Computed values

Be2SSe in I-42d, tetragonal (at 5 GPa) was studied in PBEsol (remark: without LO-TO splitting), where its highest zone-center phonon equals 671 cm⁻¹.

F2Sr2Te in I4/mmm, tetragonal was studied in PET-MAD-S 1.6 (machine-learned potential), where its bulk modulus equals 52 GPa.